Calculated properties

- LaPd4Si in Cmmm: MACE-MPA-0 (machine-learned potential) bulk modulus B 126 GPa